- MgRuIrSi (F-43m): r2SCAN energy of formation -0.6 eV/atom